DFT results

Compound  Space group  Case  Method  Theoretical E_gap [eV]  observed
AuCuIn  I4/mmm  (001) surface, 20.4 Å film  vdW-DF-cx  0.00  -
BaIr2As2  I4/mmm  (101) surface, 15.4 Å film  r2SCAN+D3(BJ)-ATM+SOC  0.00  -
Ga4Rh  No. 114  -  HSE12  0.00  -
zinc-blende InSb  F-43m  -  WC  0.00  band gap = 0.17 eV (298 K, direct)
ZnTl2F4  No. 139  (001)-oriented surface, thickness t = 6.9 Å  DFT-HSE06  5.15  -
BiAuSr  No. 186  -  DFT-HSE06  0.00  -
Hf2ZrSnS8  Pm  sheet, 1 layer  HSE06+D3(BJ)  1.77  -
HgP2  No. 96  (001)-oriented surface, thickness t = 19.6 Å  DFT (LDA)  1.37  -